Compound, Symmetry, System, Theory, Surface energy σ [J/m²]
rock-salt NTi (001) surface, Fm-3m, 6.4 Å film, MEAM (force field), 1.31
copper niobium oxide CuNbO3, R-3c, "(11-20) face, 10.3 Å film", MACE-MPA-0 (machine-learned potential), 0.43
calcium phosphide Ca2P, R-3m, "(10-11) face, 14.2 Å film", PET-MAD-S 1.6 (machine-learned potential), 0.67
C2Si (11-20) surface, P3m1, 5.9 Å film, MACE-MPA-0 (machine-learned potential), 0.78